DFT results

We ran SCAN+rVV10 on Nb5Ru (space group P4/mmm) (-2% biaxial strain in the (001) plane) and found that its mean density of states in a window of roughly ±0.2 eV centred on EF is 0.703 states/eV per atom.

We ran HSE12 on TaSe2 (space group Fmm2) and found that its mean density of states in a window of roughly ±0.2 eV centred on EF is 0.597 states/eV per atom and its Fermi velocity averaged over the Fermi surface is 3.595 10⁵ m/s.

We ran OFR2 on Hf4FeCu3 (space group #47) (+2.4% (001) biaxial strain) and found that its mean density of states in a window of roughly ±0.2 eV centred on EF is 0.943 states/eV per atom, its spin polarisation of the electronic states near the Fermi level is 10.29 % and its maximum local spin moment is 1.014 μB.

We ran HSE06 on AlAg (space group Pmma) and found that its mean density of states in a window of roughly ±0.2 eV centred on EF is 0.165 states/eV per atom.

When HfSc2Pt2Ag3 (space group #38) (under 20 GPa pressure) is calculated with OFR2, the mean density of states in a window of roughly ±0.2 eV centred on EF is 0.516 states/eV per atom.

We ran rSCAN on MgCoIrSn (space group #216) (lattice parameters set to MgRuIrSn values) and found that its mean density of states in a window of roughly ±0.2 eV centred on EF is 0.458 states/eV per atom, its Fermi velocity averaged over the Fermi surface is 5.832 10⁵ m/s, its spin polarisation of the electronic states near the Fermi level is -4.60 % and its maximum local spin moment is 1.384 μB.

We ran PBEsol on Co4Al3Si (space group #146) and found that its mean density of states in a window of roughly ±0.2 eV centred on EF is 0.832 states/eV per atom, its Hill-averaged shear modulus GH is 95.36 GPa, its polycrystalline Young's modulus (Hill) is 245.5 GPa, its elastic stiffness constant C11 is 315.8 GPa, its elastic stiffness constant C12 is 127.3 GPa and its elastic stiffness constant C13 is 126.5 GPa.

We ran WC on Au7Cu2 (space group #12) and found that its mean density of states in a window of roughly ±0.2 eV centred on EF is 0.293 states/eV per atom.

We ran vdW-DF-cx on Pt5Cu (space group #123) and found that its mean density of states in a window of roughly ±0.2 eV centred on EF is 1.478 states/eV per atom.

We ran r²SCAN-L on CsTlTaCl6 (space group #156) (-1.5% (0001) biaxial strain) and found that its mean density of states in a window of roughly ±0.2 eV centred on EF is 1.091 states/eV per atom, its strain energy is 2.708 meV per atom and its half-trace of the in-plane stress tensor (compression negative) is -0.809 GPa.

We ran optB88-vdW on palladium diselenide (space group #58) (lattice parameters set to NiSe2 values) and found that its mean density of states in a window of roughly ±0.2 eV centred on EF is 0.545 states/eV per atom.

We ran PBEsol on Rh2NiAgAl4 (space group #38) (under 10 GPa pressure) and found that its mean density of states in a window of roughly ±0.2 eV centred on EF is 0.395 states/eV per atom.

We ran PBEsol on PdIn (space group Pm-3m) (-3% biaxial strain in the (111) plane) and found that its mean density of states in a window of roughly ±0.2 eV centred on EF is 0.335 states/eV per atom, its Fermi velocity averaged over the Fermi surface is 10.48 10⁵ m/s, its strain energy is 22.47 meV per atom and its half-trace of the in-plane stress tensor (compression negative) is -6.758 GPa.

When Ir3CuAl4 (space group #10) is calculated with LDA (VWN), the mean density of states in a window of roughly ±0.2 eV centred on EF is 0.349 states/eV per atom.

We ran LDA on AgSbTe2 (space group Amm2) and found that its mean density of states in a window of roughly ±0.2 eV centred on EF is 0.429 states/eV per atom and its Fermi velocity averaged over the Fermi surface is 6.623 10⁵ m/s.

When CaMgSb (space group #139) (-3% uniaxial deformation along [001], cell otherwise fixed) is calculated with optB88-vdW, the mean density of states in a window of roughly ±0.2 eV centred on EF is 0.230 states/eV per atom.